First-principles data

compound; space group; case; functional; remark; isotropic hyperfine constant a(²⁹Si) [MHz]; anisotropic HF interaction constant b for ²⁹Si (defined by A∥ = a + 2b) [MHz]
4H-silicon carbide; P63mc; silicon-site magnesium paired with silicon-site vanadium, 4H polytype, charge -2, spin 1/2, on the quasi-cubic site of Si and the quasi-cubic site of Si, about C1 symmetry, nucleus: Si with 4 C at 1.81 to 1.91 Å, 3.1 Å from the atom with the most spin; HSE; the isotropic part lacks core polarization; -24.0; -1.32
diamond cubic silicon; Fd-3m; aluminum at a substitutional site paired with gold at a substitutional site, charge 0, spin 1, about C3v symmetry, nucleus: Si with 4 Si at 2.34 to 2.36 Å, 3.91 Å from the atom with the most spin, mean of 6 alike; DD-PBE0 on HSE06 geometries; "the ground state is unsure; the isotropic part lacks core polarization"; -2.97; -1.88
α-quartz silica; P3221; silicon-site aluminum paired with silicon-site gallium, charge -1, spin 1/2, about C1 symmetry, nucleus: Si with 4 O at 1.58 to 1.62 Å, 3.91 Å from the atom with the most spin; PBEsol on HSE06 geometries; the isotropic part lacks core polarization; 4.30; -0.43
beta-silicon nitride; -; silicon-site osmium, charge -1, spin 1/2, about Cs symmetry, nucleus: Si with 4 N at 1.67 to 1.73 Å, 3.15 Å from the atom with the most spin; DD-PBE0 on HSE06 geometries; the isotropic part lacks core polarization; -11.6; -1.41
zinc-blende SiGe; F-43m; Mn on Si's site, an ordered alloy, charge +1, spin 1, about Td symmetry, nucleus: Si with 4 Ge at 2.40 Å, 6.79 Å from the atom with the most spin, mean of 12 alike; PBEsol on HSE06 geometries; "may be spin-contaminated; the isotropic part lacks core polarization"; -0.01; 0.20
hafnium silicate (HfSiO4); I41/amd; silicon-on-hafnium antisite defect paired with a silicon-on-hafnium antisite defect, charge -1, spin 1/2, about C1 symmetry, nucleus: Si with 4 O at 1.60 to 1.68 Å, part of the defect, 2.89 Å from the atom with the most spin; PBEsol on HSE06 geometries; "this charge is never the stable one; the isotropic part lacks core polarization"; 2.56; -2.06